At the HSE06 level, Cu4 Sc1 Ti1 Zr6 (space group I4mm) (-2.4% biaxial strain in the (001) plane) shows a calculated bandgap of 0.0 eV. According to TM, Mg1 Rh1 Si1 (space group P-62m) (on the lattice of MgRhGa) has a calculated bandgap of 0.0 eV.